DFT results

At the r2SCAN+D3(BJ)+SOC level, Sr2Bi2O7 [Imma, orthorhombic] (uniaxial strain ∥ [001]: -2.4%, transverse dimensions constant) shows an energy relative to the unstrained structure of 5.661 meV atom⁻¹ and a tension-positive uniaxial stress of -5.136 GPa. According to Vashishta (force field), moissanite-6H (silicon carbide) (+2% (11-20) biaxial strain) has an energy relative to the unstrained structure of 11.22 meV atom⁻¹ and a mean in-plane stress σ∥ (positive = tensile) of 8.393 GPa. At the CHGNet 0.3.0 (machine-learned potential) level, Mg3ZnSe4 [Amm2, orthorhombic] (+1% (010) biaxial strain) shows an energy relative to the unstrained structure of 0.626 meV atom⁻¹ and a mean in-plane stress σ∥ (positive = tensile) of 0.363 GPa. According to DFT-PBEsol, Na2CuAg3Cl6 [C2] (-2.4% biaxial strain in the (100) plane) has an energy relative to the unstrained structure of 2.228 meV atom⁻¹ and a mean in-plane stress σ∥ (positive = tensile) of -0.530 GPa.